Computed values

Formula; Symmetry; Case; Theory; Remark; Result
a shorted capacitor of polar (Pca21) Hf0.5Zr0.5O2 (111) between Ru(0001) electrodes; -; 6 cation planes thick, ordered alloy, hcp Ru strained to fit the film, abrupt single-domain model, polarization counted from cubic fluorite, with Ta in place of the metal of the electrode's first plane at its top interface, polarized away from the top interface; r2SCAN+rVV10; "the same calculation in HSE06 missed its lab check; an electrode reconstructed"; "electron barrier height for polarization directed away from the interface 1.27 eV; n-type SBH (polarization into the interface) 2.03 eV; φ_Bp at the interface where P points from the electrode into the film 3.31 eV; hole SBH at the interface on the head side of the polarization vector 2.55 eV"
amorphous Ir45Ta55 with one added Be atom; -; relaxed from the largest voids, site-averaged; PBEsol on r2SCAN geometries; "not checked against measurements; a learned potential made the glass"; "insertion energy relative to bulk Be -0.82 eV; E_sol at the TS of the minimum-barrier hop (vs. bulk Be) 0.49 eV"
rutile TiO2; P42/mnm; Re on Ti's site; r2SCAN with HSE06 band edges; "spin-orbit coupling matters here, and is left out; a charge may not be stable; less sure for a partly filled d or f shell; the host's gap is unsure"; "trap level E_t − E_v (0/-) 2.90 eV; trap depth E_c − E_t (0/-) 0.47 eV"
HfO2 (hafnium(IV) oxide); -; knocked-on hafnium atom, P2₁/c baddeleyite, a < b < c, β = 99°, CN = 7 (O), 192-atom box at 0 K, primary knock-on aimed ~3° off [-100], 46° from any bond direction, straight-line track 0.9 Å from the O atom lying 3.4 Å ahead; r2SCAN molecular dynamics; -; "greatest distance of the primary recoil atom from its original site for an initial kinetic energy of 35.7 eV 3.44 Å; greatest distance of the primary recoil atom from its original site for an initial kinetic energy of 42.8 eV 3.71 Å; greatest distance of the primary recoil atom from its original site for an initial kinetic energy of 46.9 eV 4.62 Å; greatest distance of the primary recoil atom from its original site for an initial kinetic energy of 51.4 eV 4.54 Å"
bare Ru(0001); -; band of the symmetric W-F stretch of F bonded to Ru and W (one mode per cell) at the reacting site before the step WF5* → WF4* + F* (earlier: WF6 dissociates at its bond to F), 1.0 nm² cell; r2SCAN+rVV10; not checked against measurements; IR intensity per cell with the field normal to the surface 5.2 km/mol
CdTe (cadmium(II) telluride); -; tin substitutional on cadmium; r2SCAN+rVV10; -; "N_unpaired (q = +2) 0.0; N_unpaired (q = +1) 1; N_unpaired (q = 0) 0.0; μ_Sn in the PAW sphere at defect charge state q = +1 0.14 μB"
In2O3 in the amorphous phase; -; "O atom (bonded to 3 In; to 4 In without the defect; 3.40 Å from the defect) at an O vacancy (charge 0; the missing O was bonded to 3 In; nearest metals In at 1.8 Å, In at 2.0 Å, In at 2.6 Å, In at 3.5 Å and In at 3.8 Å)"; HSE06 on r2SCAN geometries; "such values missed their lab check; a learned potential made the glass; the structure isn't a minimum in HSE06"; NQCC C_Q for ¹⁷O 3.72 MHz
amorphous In-Ga-Zn oxide (In:Ga:Zn = 3:2:1); -; "O atom (neighbours In at 2.06 Å (which has 4 O), In at 2.21 Å (5 O), In at 2.21 Å (6 O), In at 2.37 Å (6 O); 2.76 Å from the defect) at an O vacancy (charge +2; the missing O was bonded to 4 In; nearest metals In at 2.2 Å, In at 2.4 Å, In at 2.5 Å, In at 2.5 Å and In at 3.0 Å)"; r2SCAN; "not checked against measurements; a learned potential made the glass; without the cell's charged background, about 0.2 eV higher per unit of positive charge; with the core hole its sign may differ"; "initial-state oxygen 1s core-electron binding energy minus its mean value in the film without defects 0.77 eV; defect-induced initial-state shift in the O 1s binding energy of the same atom 0.69 eV"